Simulation summary

When pseudobrookite-type Ta3N5 (110) covered by Pt3Sn (111) is calculated with r2SCAN+rVV10 with HSE06 band edges, the n-SBH is 0.85 eV.
We ran r2SCAN with HSE06 band edges on Si (100) covered by YC2 (remark: this method failed its lab check) and found that its n-SBH is 0.14 eV and its p-SBH is 0.98 eV.
We ran r2SCAN with HSE06 band edges on InGaP2 (001) covered by Ca3Au (remark: this method failed its lab check) and found that its n-SBH is 0.55 eV and its p-SBH is 1.18 eV.
We ran r2SCAN with hybrid band edges on the Lu0.6Si0.4O1.7/GaN insulator-semiconductor interface (remark: a learned potential made the glass; this method failed a lab check: barrier for electrons) and found that its electron barrier height is 2.35 eV.
When NiAs on GaAs(001) is calculated with r2SCAN with HSE06 band edges (remark: this method failed a lab check: a barrier's change between two contacts on one III–V crystal; this method failed a lab check: a barrier's change between two nitrides or other such compounds on Si or Ge), the n-SBH is 0.68 eV and the p-SBH is 0.55 eV. Measurements on NiAs on GaAs find a Schottky barrier for electrons of 0.73 eV (n-type).
We ran r2SCAN with hybrid band edges on the Hf0.7Ta0.3O2.15/4H-SiC insulator-semiconductor interface (remark: a learned potential made the glass; this method failed a lab check: barrier for electrons) and found that its electron barrier height is 0.557 eV.
We ran r2SCAN with HSE06 band edges on Cd on ZnO(0001) (remark: this method failed its lab check) and found that its n-SBH is -0.54 eV and its p-SBH is 3.04 eV.
We ran r2SCAN+rVV10 with HSE06 band edges on monolayer SnS on Ta2Se (remark: this method failed a lab check: a barrier's change between two contacts, against spectra) and found that its n-SBH is 0.866 eV and its p-SBH is 1.272 eV.